crystal	symmetry	system	theory	work of adhesion to Mg(0001) by a learned potential, on a structure that it relaxed and DFT didn't [J/m²]
NaPd4Zn8	I4/mmm	partner: Mg(0001), face: (1 1 0)	a learned potential, on a structure that it relaxed and DFT didn't	1.76